DFT results

formula; system; functional; remark; ¹⁴N isotropic hyperfine coupling constant [MHz]; axial part b of the ¹⁴N hyperfine interaction (A∥ = a_iso + 2b) [MHz]; e²Qq/h (¹⁴N) [MHz]; atomic spin population (Voronoi partitioning) [electrons]
AlN; Sc replacing Al next to Be replacing Al (Sc_Al–Be_Al), charge +1, spin 1, about C1 symmetry, nucleus: N with 1 Be at 1.71 Å, 2 Al at 1.94 to 1.97 Å and 1 Sc at 2.14 Å, 3.23 Å from the atom with the most spin; PBEsol on HSE06 geometries; not a gapped ground state in this method; 6.58; 9.00; 2.29; 0.439